[DFT-HSE06] single F-for-O substitution in an amorphous oxide with cation composition In:Ga:Zn = 1:3:6, EF at the CB minimum, chemical potentials set to half the F2 and O2 energies, oxygen site previously 1.83 Å from Ga, 2.04 Å from Zn and 2.13 Å from In (remark: a learned potential made the glass; not checked against measurements; one site in one model): energy required to form the defect in charge state +1 = -0.56 eV, energy required to form the defect in charge state -1 = 0.31 eV
[ωB97M-V//ωB97X-D3(BJ)] the gas-phase protolysis AlF3 + HCOOH → Al(HCOO)F2 + HF: heat of reaction ΔH at 298 K = -36.9 kJ mol⁻¹, Gibbs free energy change for the reaction at 100 °C and 1 bar = -26.5 kJ mol⁻¹, Gibbs free energy change for the reaction at 200 °C and 1 bar = -23.9 kJ mol⁻¹, Gibbs free energy change for the reaction at 300 °C and 1 bar = -21.6 kJ mol⁻¹, Gibbs free energy change for the reaction at 400 °C and 1 bar = -19.4 kJ mol⁻¹
[RPBE//rev-vdW-DF2] CH3CH2CH2C(ads) → CH3CH2CHC(ads) + H(ads) on Al-terminated RuAl(100): ETS − EIS, with the adsorbed reactant as initial state = 0.67 eV
[transition-state theory on optB88-vdW//r2SCAN+rVV10] amorphous HfO2 surface with an OH density of 6.7 nm⁻², reaction [C6H6N]* + Hf(MeCp)2Me(OMe) → Me* + [C6H6N]Hf(MeCp)2(OMe) (Hf(MeCp)2Me(OMe) = methoxo(methyl)bis(methylcyclopentadienyl)hafnium) at a full inhibitor layer of aniline (bound by aniline + OH* → C6H6N* + H2O; 4.2 per nm²), supercell area 1.19 nm², p_gas = 10 Pa (remark: not checked against measurements; a higher saddle may lie on the way; from a constrained structure, not a true saddle; one patch of a glass that a learned potential made; with estimated vibrations): Arrhenius activation energy for reaction from the adsorbed state (250 °C) = 2.57 eV, log10 k_fwd (k_fwd in s⁻¹, adsorbed reactant) at 250 °C = -13.9, common logarithm of the rate coefficient for the reverse process (per second) at 250 °C = -9.5, log10 of the reaction probability at 250 °C = -24.0